Calculated properties

harmonic transition-state theory on rev-vdW-DF2 predicts that the elementary step CH2C(C)C(C)CHCHC* + * → CH2C(C)CCHCHC* + C* on Ru(0001) (remark: this method missed its lab check on barriers) has a 200 °C forward rate constant, log10(k/s⁻¹) of -0.6, a 300 °C forward rate constant, log10(k/s⁻¹) of 1.8, a 400 °C forward rate constant, log10(k/s⁻¹) of 3.5 and a log10 of the backward rate constant in site⁻¹ s⁻¹ at 300 °C and unit coverages of 3.9.
harmonic transition-state theory on rev-vdW-DF2 gives the elementary step CH2C(O)O* + O* → CHC(O)O* + OH* on Rh(211) (remark: this method missed its lab check on barriers) a log10(k_f/s⁻¹) at 200 °C, per site at unit coverages of -0.7, a log10(k_f/s⁻¹) at 300 °C, per site at unit coverages of 1.6, a log10(k_f/s⁻¹) at 400 °C, per site at unit coverages of 3.3 and a log10 of the backward rate constant in site⁻¹ s⁻¹ at 300 °C and unit coverages of 0.7.
harmonic transition-state theory on RPBE//rev-vdW-DF2 predicts that the reaction Mo((CH3)3CN)2* → Mo(CH3C(CH2)(CH3)N)((CH3)3CN)* + H* on Si-terminated hexagonal MoSi2(10-11) has a 200 °C forward rate constant, log10(k/s⁻¹) of -0.9, a 300 °C forward rate constant, log10(k/s⁻¹) of 1.6, a 400 °C forward rate constant, log10(k/s⁻¹) of 3.3 and a log10 of the backward rate constant in site⁻¹ s⁻¹ at 300 °C and unit coverages of 1.9.
harmonic transition-state theory on optB88-vdW//rev-vdW-DF2 gives the reaction AlH(N(CH3)2)* → AlH* + N(CH3)2* on Al-terminated γ-TiAl(110) (remark: the same calculation in rev-vdW-DF2 missed its lab check on barriers) a 200 °C forward rate constant, log10(k/s⁻¹) of 5.6, a 300 °C forward rate constant, log10(k/s⁻¹) of 7.0, a 400 °C forward rate constant, log10(k/s⁻¹) of 7.9 and a log10 of the backward rate constant in site⁻¹ s⁻¹ at 300 °C and unit coverages of 8.8.
harmonic transition-state theory on optB88-vdW//rev-vdW-DF2 predicts that the WCl6 + SiH3 → WCl5 + SiH3Cl reaction with all species adsorbed on the Si-terminated (112) surface of the tetragonal phase of WSi2 (remark: the same calculation in rev-vdW-DF2 missed its lab check on barriers; no saddle, as the path falls straight to the products) has a log10(k_f/s⁻¹) at 200 °C, per site at unit coverages of 8.0, a log10(k_f/s⁻¹) at 300 °C, per site at unit coverages of 8.5, a log10(k_f/s⁻¹) at 400 °C, per site at unit coverages of 8.8 and a log10 of the backward rate constant in site⁻¹ s⁻¹ at 300 °C and unit coverages of 7.1.
harmonic transition-state theory on rev-vdW-DF2 gives the reaction Ti(CH3)(NH2)Cl3* → Ti(CH3)Cl3* + NH2* on N/Ti-terminated TiN(100) (remark: this method missed its lab check on barriers) a 200 °C forward rate constant, log10(k/s⁻¹) of 0.2, a 300 °C forward rate constant, log10(k/s⁻¹) of 2.4, a 400 °C forward rate constant, log10(k/s⁻¹) of 3.9 and a log10 of the backward rate constant in site⁻¹ s⁻¹ at 300 °C and unit coverages of 3.8.
harmonic transition-state theory on optB88-vdW//rev-vdW-DF2 predicts that the reaction Ir(Me-amd)(CO)2* → Ir(CH3NC(CH2)NCH3)(CO)2* + H* on Si-terminated IrSi(011) (axes b < a < c) (Me-amd: N,N'-dimethylacetamidinate) (remark: the same calculation in rev-vdW-DF2 missed its lab check on barriers) has a 200 °C forward rate constant, log10(k/s⁻¹) of 1.1, a 300 °C forward rate constant, log10(k/s⁻¹) of 2.9, a 400 °C forward rate constant, log10(k/s⁻¹) of 4.3, a log10 of the backward rate constant in site⁻¹ s⁻¹ at 300 °C and unit coverages of 4.2 and a reactive sticking coefficient at 300 °C (log10) of 0.0.
harmonic transition-state theory on optB88-vdW//rev-vdW-DF2 predicts that SiClN(C(CH3)(NCH(CH3)2))(CH(CH3)2)* decomposition to SiCl* and iPr-amd* on CoSi(100) with Co/Si termination (iPr-amd: N,N'-diisopropylacetamidinate) (remark: the same calculation in rev-vdW-DF2 missed its lab check on barriers) has a 200 °C forward rate constant, log10(k/s⁻¹) of 11.2, a 300 °C forward rate constant, log10(k/s⁻¹) of 11.5, a 400 °C forward rate constant, log10(k/s⁻¹) of 11.6 and a log10 of the backward rate constant in site⁻¹ s⁻¹ at 300 °C and unit coverages of 7.8.
harmonic transition-state theory on RPBE//rev-vdW-DF2 gives the reaction CH2C(CH2)O* + O* → CH2C(CH)O* + OH* on Cu(111) a log10(k_f/s⁻¹) at 200 °C, per site at unit coverages of 0.7, a log10(k_f/s⁻¹) at 300 °C, per site at unit coverages of 2.9, a log10(k_f/s⁻¹) at 400 °C, per site at unit coverages of 4.4 and a log10 of the backward rate constant in site⁻¹ s⁻¹ at 300 °C and unit coverages of 7.5.
harmonic transition-state theory on RPBE//rev-vdW-DF2 gives the surface reaction TiI3(a) → TiI2(a) + I(a) on the Si termination of TiSi(210) (unit cell axes b < c < a) a 200 °C forward rate constant, log10(k/s⁻¹) of 8.2, a 300 °C forward rate constant, log10(k/s⁻¹) of 8.9, a 400 °C forward rate constant, log10(k/s⁻¹) of 9.4 and a log10 of the backward rate constant in site⁻¹ s⁻¹ at 300 °C and unit coverages of 12.7.
harmonic transition-state theory on optB88-vdW//rev-vdW-DF2 gives the reaction CH3N* → CH3* + N* on Ni-terminated δ-Ni2Si(100) (axes b < a < c) (remark: the same calculation in rev-vdW-DF2 missed its lab check on barriers) a 200 °C forward rate constant, log10(k/s⁻¹) of -1.8, a 300 °C forward rate constant, log10(k/s⁻¹) of 0.9, a 400 °C forward rate constant, log10(k/s⁻¹) of 2.7 and a log10 of the backward rate constant in site⁻¹ s⁻¹ at 300 °C and unit coverages of 4.1.
harmonic transition-state theory on rev-vdW-DF2 predicts that the reaction AlH(iPr-amd)* → AlH* + iPr-amd* on Al/Ni-terminated NiAl(110) (iPr-amd: N,N'-diisopropylacetamidinate) (remark: this method missed its lab check on barriers; the saddle has no imaginary mode on a rigid slab) has a 200 °C forward rate constant, log10(k/s⁻¹) of -8.2, a 300 °C forward rate constant, log10(k/s⁻¹) of -4.8, a 400 °C forward rate constant, log10(k/s⁻¹) of -2.4 and a log10 of the backward rate constant in site⁻¹ s⁻¹ at 300 °C and unit coverages of 3.8.
harmonic transition-state theory on optB88-vdW//rev-vdW-DF2 gives the reaction cyclo[CH2CHCHCHCHCH]* → C6H6* + H* on Mo(110) (remark: the same calculation in rev-vdW-DF2 missed its lab check on barriers) a 200 °C forward rate constant, log10(k/s⁻¹) of 12.7, a 300 °C forward rate constant, log10(k/s⁻¹) of 12.8, a 400 °C forward rate constant, log10(k/s⁻¹) of 12.8 and a log10 of the backward rate constant in site⁻¹ s⁻¹ at 300 °C and unit coverages of 4.0.
harmonic transition-state theory on RPBE//rev-vdW-DF2 predicts that the formation of cyclo[CCHCHCHCHCH]* and OH* from C6H6* and O* on the (110) surface of tungsten has a log10(k_f/s⁻¹) at 200 °C, per site at unit coverages of -3.0, a log10(k_f/s⁻¹) at 300 °C, per site at unit coverages of -0.2, a log10(k_f/s⁻¹) at 400 °C, per site at unit coverages of 1.8 and a log10 of the backward rate constant in site⁻¹ s⁻¹ at 300 °C and unit coverages of 10.7.
harmonic transition-state theory on rev-vdW-DF2 gives the dissociation of adsorbed Zr(CH2)(CH3) into adsorbed Zr(CH3) and CH2 on Si-terminated ZrSi2(021) (lattice parameters c < a < b) (remark: this method missed its lab check on barriers; the barrier may be too low, as DFT didn't follow the whole path) a 200 °C forward rate constant, log10(k/s⁻¹) of 0.3, a 300 °C forward rate constant, log10(k/s⁻¹) of 2.5, a 400 °C forward rate constant, log10(k/s⁻¹) of 4.0 and a log10 of the backward rate constant in site⁻¹ s⁻¹ at 300 °C and unit coverages of 5.1.
harmonic transition-state theory on r2SCAN+rVV10//rev-vdW-DF2 predicts that the reaction cyclo[CH2CH2CH2CH2CH2CH]* → cyclo[CH2CH2CH2CH2CHCH]* + H* on Al-terminated RuAl(100) (remark: the same calculation in rev-vdW-DF2 missed its lab check on barriers) has a 200 °C forward rate constant, log10(k/s⁻¹) of 0.9, a 300 °C forward rate constant, log10(k/s⁻¹) of 3.1, a 400 °C forward rate constant, log10(k/s⁻¹) of 4.6 and a log10 of the backward rate constant in site⁻¹ s⁻¹ at 300 °C and unit coverages of 9.2.
harmonic transition-state theory on optB88-vdW//rev-vdW-DF2 predicts that H atom transfer from adsorbed AlH2I to the Al-terminated Al3Ta(110) surface, leaving AlHI* (remark: the same calculation in rev-vdW-DF2 missed its lab check on barriers) has a 200 °C forward rate constant, log10(k/s⁻¹) of 6.0, a 300 °C forward rate constant, log10(k/s⁻¹) of 7.4, a 400 °C forward rate constant, log10(k/s⁻¹) of 8.4 and a reactive sticking coefficient at 300 °C (log10) of 0.0.
harmonic transition-state theory on optB88-vdW//rev-vdW-DF2 gives the reaction TiI4* + SiCl3* → TiI3* + SiCl3I* on Si-terminated C49-TiSi2(021) (axes a < c < b) (remark: the same calculation in rev-vdW-DF2 missed its lab check on barriers; the surface itself rearranges; close to its periodic image, so may depend on the cell's size; further bonds break past the saddle) a log10(k_f/s⁻¹) at 200 °C, per site at unit coverages of 2.3, a log10(k_f/s⁻¹) at 300 °C, per site at unit coverages of 4.1 and a log10(k_f/s⁻¹) at 400 °C, per site at unit coverages of 5.4.
harmonic transition-state theory on r2SCAN+rVV10//rev-vdW-DF2 predicts that adsorbed NH3 + adsorbed F → adsorbed NH2 + adsorbed HF on Si-terminated NiSi2(111) (remark: the same calculation in rev-vdW-DF2 missed its lab check on barriers; no saddle was found on the path) has a log10(k_f/s⁻¹) at 200 °C, per site at unit coverages of -0.4, a log10(k_f/s⁻¹) at 300 °C, per site at unit coverages of 2.4 and a log10(k_f/s⁻¹) at 400 °C, per site at unit coverages of 4.3.
harmonic transition-state theory on r2SCAN+rVV10//rev-vdW-DF2 predicts that the elementary step *SiH4 + *Cl → *SiH3 + *HCl on the Si-terminated (011) surface of PtSi (b < a < c setting) (remark: the same calculation in rev-vdW-DF2 missed its lab check on barriers; a lower path, on which other bonds change too, may exist) has a log10(k_f/s⁻¹) at 200 °C, per site at unit coverages of -2.1, a log10(k_f/s⁻¹) at 300 °C, per site at unit coverages of 0.3, a log10(k_f/s⁻¹) at 400 °C, per site at unit coverages of 2.0 and a log10 of the backward rate constant in site⁻¹ s⁻¹ at 300 °C and unit coverages of 6.0.
harmonic transition-state theory on rev-vdW-DF2 predicts that the surface reaction CH3C(N)NC_ads → CH3CN_ads + CN_ads at the Al/Co-terminated (110) surface of CoAl (remark: this method missed its lab check on barriers; the program warned about an electronic state) has a 200 °C forward rate constant, log10(k/s⁻¹) of 4.0, a 300 °C forward rate constant, log10(k/s⁻¹) of 5.6 and a 400 °C forward rate constant, log10(k/s⁻¹) of 6.7.
harmonic transition-state theory on RPBE//rev-vdW-DF2 predicts that the decomposition of chemisorbed or physisorbed CH3N(CH)CH2 to surface-bound CH3N(CH)CH and H on Al/Ir-terminated IrAl(110) has a 200 °C forward rate constant, log10(k/s⁻¹) of 2.9, a 300 °C forward rate constant, log10(k/s⁻¹) of 4.6, a 400 °C forward rate constant, log10(k/s⁻¹) of 5.8 and a log10 of the backward rate constant in site⁻¹ s⁻¹ at 300 °C and unit coverages of 1.2.
harmonic transition-state theory on optB88-vdW//rev-vdW-DF2 gives scission of chemisorbed HCO into adsorbed CH and adsorbed O on CsCl-type RuSi(110) with Ru/Si termination (remark: the same calculation in rev-vdW-DF2 missed its lab check on barriers) a 200 °C forward rate constant, log10(k/s⁻¹) of 2.5, a 300 °C forward rate constant, log10(k/s⁻¹) of 4.2, a 400 °C forward rate constant, log10(k/s⁻¹) of 5.5 and a log10 of the backward rate constant in site⁻¹ s⁻¹ at 300 °C and unit coverages of 0.8.
harmonic transition-state theory on rev-vdW-DF2 gives the dissociation of adsorbed CH3N(CH)CH2CN(CH3)CH3 into adsorbed CH3N(C)CH2CN(CH3)CH3 and H on Ni(111) (remark: this method missed its lab check on barriers) a 200 °C forward rate constant, log10(k/s⁻¹) of 11.6, a 300 °C forward rate constant, log10(k/s⁻¹) of 12.0, a 400 °C forward rate constant, log10(k/s⁻¹) of 12.3 and a log10 of the backward rate constant in site⁻¹ s⁻¹ at 300 °C and unit coverages of 6.4.